formula, space group, functional, atomic volume [Å³ per atom]
orthorhombic Ag₂InY₆, #71, r²SCAN, 28.3
orthorhombic DyNO₄, #54, r2SCANh, 11.6
Dy2Y2Ir3, R-3m, r²SCAN, 22.3
Cd3ZnS4, I-42m, r²SCAN, 23.7